Task: estimate the r²SCAN result for Mg2PdSi (space group P63/mmc).
Answer: cell volume per atom 17.1 Å^3/atom

Task: estimate the r²SCAN+rVV10 result for C11H16N4O5 (space group P21).
Answer: cell volume per atom 8.7 Å^3/atom

Task: estimate the r²SCAN+rVV10 result for monoclinic Sr₃Y₄Te₈ (space group #12).
Answer: cell volume per atom 33.9 Å^3/atom

Q: What does r²SCAN give for orthorhombic CaLaCu₁₀ (space group #47)?
A: The cell volume per atom is 15.1 Å^3/atom.

Q: What does r²SCAN+rVV10 give for Nd3Au3Sb4 (space group I-43d)?
A: The cell volume per atom is 25.2 Å^3/atom.

Task: estimate the r²SCAN result for FeIr (space group Pnma).
Answer: cell volume per atom 13.2 Å^3/atom

Task: estimate the r²SCAN result for orthorhombic La₃Ge₅ (space group #63).
Answer: cell volume per atom 23.9 Å^3/atom

Q: What does r²SCAN give for tetragonal Ti₅Zn₃ (space group #123)?
A: The cell volume per atom is 15.9 Å^3/atom.

Q: What does r²SCAN give for rhombohedral Y₃Cu₂Ga₇ (space group #166)?
A: The cell volume per atom is 17.7 Å^3/atom.

Task: estimate the r²SCAN result for orthorhombic Ca₄PdCu₃ (space group #25).
Answer: cell volume per atom 23.6 Å^3/atom

Q: What does r²SCAN give for hexagonal Ba₃Sr₃InGa₂ (space group #189)?
A: The cell volume per atom is 40.6 Å^3/atom.

Task: estimate the r²SCAN result for monoclinic La₂Zn₂Ge (space group #12).
Answer: cell volume per atom 25.3 Å^3/atom